First-principles data

Within r2SCAN, tetragonal YAu<sub>2</sub>ZnGa in #119 is found to have a CIELAB lightness L* of 80, an a* (CIELAB colour) of 6, a b* value of 6 and a chroma (C*<sub>ab</sub>) of 9.

trigonal CoSbAsO<sub>6</sub> in #163 was studied in r²SCAN+U, where its B/G equals 2.08, its longitudinal wave velocity equals 6.50 km s⁻¹, its v<sub>t</sub> equals 3.52 km s⁻¹, its average sound speed v<sub>avg</sub> equals 3.93 km s⁻¹, its Θ<sub>D</sub> equals 530 K and its amorphous limit of the lattice thermal conductivity equals 1.5 W/(m K).

Within r²SCAN+rVV10, C2H3AgN3O4Re in P-1 is found to have an electron occupation of the 4d subshell per silver atom of 9.8, an Ag 4d-band center vs. VBM (occupied states) of -1.98 eV, an electron occupation of the 5d subshell per rhenium atom of 3.9, a Re 5d-band center vs. VBM (occupied states) of -5.71 eV, an electron occupation of the 2p subshell per carbon atom of 2.5 and a C 2p-band center vs. VBM (occupied states) of -6.62 eV.

Within r2SCAN, tetragonal TaNiRh<sub>2</sub> in #123 is found to have a logarithmic derivative of the magnetic moment with respect to volume of 1.70 and a modulus of hydrostatic compression of 265 GPa.